Calculated properties

Formula & Space group & Functional & Result \\
\hline
Al3GaZn & #11 & r2SCAN meta-GGA & field gradient Vzz (Zn) -2.21 ×10²¹ V/m²; field gradient's asymmetry (Zn) 0.16; quadrupole coupling size (Zn) 6.52 MHz; highest NQR line (Zn) 1.95 MHz; field gradient Vzz (Ga) -2.05 ×10²¹ V/m²; field gradient's asymmetry (Ga) 0.13 \\
rutile-type CrO2 & - & r2SCAN+U & field gradient Vzz (Cr) -5.43 ×10²¹ V/m²; field gradient's asymmetry (Cr) 0.07; quadrupole coupling size (Cr) 19.7 MHz; highest NQR line (Cr) 9.85 MHz; field gradient Vzz (O) 2.16 ×10²¹ V/m²; field gradient's asymmetry (O) 0.26 \\